{"formula": "Ta8AgAu3", "sg": "P1", "xc": "DFT (r2SCAN)", "mean distance from Ag to its 14 nearest neighbours [Å]": 3.056}
{"formula": "AlAg3CuTi", "sg": "Amm2, No. 38", "xc": "DFT (r2SCAN)", "mean distance from Ag to its 14 nearest neighbours [Å]": 2.917}
{"formula": "Al2Hg2Au3AgSc8", "sg": "Cm, No. 8", "xc": "DFT (r2SCAN)", "mean distance from Ag to its 14 nearest neighbours [Å]": 3.158, "mean distance from Au to its 14 nearest neighbours [Å]": 3.172}